crystal, symmetry, case, observed, method, remark, theoretical band gap [eV]
RaMgAsH, P3m1, -, -, DD-RSH-CAM, -, 2.64
Al3In3Se2S4, P1, -, -, evGW0@r²SCAN, -, 0.73
Sc3InAlN5, R3m, -, -, HSEsol, -, 1.91
Ba3NiO4, R-3c, "+2% uniaxial strain along [0001], other dimensions held", -, DFT-PBEsol, -, 0.59
tetragonal hafnium oxide, -, shear strain of +1.5% between the [001] and [110] directions, "unstrained HfO2 (monoclinic, P21/c): band gap = 6.0 eV (approximate)", MS2, -, 4.94
hR24-tungsten triboride, R-3m, -, -, DFT-PBEsol, -, 0.00
BaTiO3 (barium titanate), Pm-3m, under 12 GPa pressure, "BaTiO3 (Pm-3m) at ambient pressure: band gap = 3.41 eV (thermal gap from high-temperature equilibrium conductivity (above 600 C), conductivity minimum vs PO2)", HSEsol, -, 3.25
TiPt2Al5, I4/mmm, -, -, PBEsol+DMFT, -, 0.00
Zr3WSe6, R-3, -, -, N12, -, 0.00
TaMnAl2, P4/mmm, -, -, HSEsol, doubtful: it relaxed to a cell whose proportions differ from the given one's by over 8%, 0.00
Sc2PAlO6, R3, -, -, DFT-HSE06, -, 4.19
karelianite (vanadium sesquioxide), -, +3% [11-20] uniaxial strain, "unstrained V2O3 (phase not stated): band gap = 0.6 eV (approximate, insulating phase below about 150 K)", DFT-HSE06, doubtful, 0.79
Y2Pt2In, P4/mbm, -, -, HSE12s+SOC, -, 0.00
MgHgGe2P4, I-4, -, -, DFT-r2SCAN, -, 1.36
Ga5N2PAs2, R3m, "biaxial ε_∥ = -2.4%, (0001) plane", -, DFT-PBEsol, -, 0.00
Pd2PtCd2Se8, C2/m, -, -, DFT-r2SCAN, -, 0.00
Rb2SiH6, Fm-3m, -2% biaxial strain in the (111) plane, -, DFT-HSE06, -, 3.20
Al8P5Sb3, Amm2, -, -, mTASK, -, 1.64
PdSi3P4, I-42m, -, -, DFT-HSE06, -, 0.93
PbHg4S5, I4/mmm, lattice parameters set to PbCd4S5 values, -, DFT-HSE06, -, 0.00
Mo2CrSi6, C222, -, -, MN12-SX, -, 0.70
Sr3Sc2O7, I4/mmm, -, -, WC, -, 0.00
YSeF, P63/mmc, -, -, r²SCANh, -, 2.85
FeCo3Ni2, Cmmm, -, -, AM05, -, 0.00